{"formula": "V2MgO6", "sg": "#12", "case": "neutral Mg-on-vanadium antisite defect, supercell size: 27 atoms, reference: pure elements", "xc": "r2SCAN", "defect formation energy [eV]": 5.0}
{"formula": "MoNbTiSi6", "sg": "#3", "xc": "PBEsol", "unit-cell parameter a [angstrom]": 4.688, "b-axis lattice constant [angstrom]": 6.497, "unit cell dimension c [angstrom]": 4.697, "density [g/cc]": 5.418, "mean NN distance [angstrom]": 2.531, "mean separation ⟨d⟩ between niobium and its 10 closest neighbors [angstrom]": 2.664}